{"formula": "cubic NbTaPbBaO6", "sg": "#216", "xc": "HSE06", "remark": "doubtful: it includes the strain energy of another functional's geometry", "formation energy [eV atom⁻¹]": -2.45}
{"formula": "Hf3VTe8", "sg": "R-3m", "xc": "LDA", "remark": "doubtful: it includes the strain energy of another functional's geometry", "formation energy [eV atom⁻¹]": -0.63}
{"formula": "monoclinic C3H3FN2O3", "sg": "#11", "xc": "r²SCAN+D3(BJ)", "formation energy [eV atom⁻¹]": -0.26}
{"formula": "trigonal NiPt2Si2", "sg": "#156", "xc": "GAM", "formation energy [eV atom⁻¹]": -0.18}
{"formula": "rhombohedral AuRhBa2", "sg": "#160", "xc": "LDA", "remark": "doubtful: it includes the strain energy of another functional's geometry", "formation energy [eV atom⁻¹]": -0.31}
{"formula": "monoclinic PbAgLiK2O4", "sg": "#8", "xc": "RPA@r²SCAN", "formation energy [eV atom⁻¹]": -1.20}
{"formula": "Cd2SnPbP3Bi", "sg": "P1", "xc": "rMS-RPBEl", "remark": "doubtful: it includes the strain energy of another functional's geometry", "formation energy [eV atom⁻¹]": 0.08}
{"formula": "ZrNbFe2Ir2Ga2", "sg": "P-4m2", "xc": "r²SCAN", "formation energy [eV atom⁻¹]": -0.44}
{"formula": "hexagonal AlPtTi", "sg": "#194", "xc": "MS-B86bl", "formation energy [eV atom⁻¹]": -0.98}
{"formula": "tetragonal SnHgSeTe", "sg": "#123", "xc": "rVV10", "formation energy [eV atom⁻¹]": -0.21}
{"formula": "Ge5S3Te2", "sg": "Immm", "xc": "r²SCAN", "formation energy [eV atom⁻¹]": -0.04}
{"formula": "alpha-hexacelsian (Al2BaSi2O8)", "experiment": "Al2BaSi2O8 (phase not stated): formation enthalpy = -4222.1 kJ/mol (298 K)", "xc": "SCAN", "remark": "doubtful: it includes the strain energy of another functional's geometry", "formation energy [eV atom⁻¹]": -3.36}
{"formula": "tetragonal ordered PtSe0.5S0.5", "sg": "#123", "xc": "PBEsol", "formation energy [eV atom⁻¹]": -0.01}
{"formula": "orthorhombic CSe2", "sg": "#62", "xc": "mBEEF", "remark": "doubtful: it includes the strain energy of another functional's geometry", "formation energy [eV atom⁻¹]": 0.68}
{"formula": "orthorhombic Os3Cr", "sg": "#59", "xc": "MACE-MPA-0 (machine-learned potential)", "formation energy [eV atom⁻¹]": -0.02}
{"formula": "GaAlSe2", "sg": "I4/mcm", "xc": "PET-MAD-S 1.6 (machine-learned potential)", "formation energy [eV atom⁻¹]": -0.67}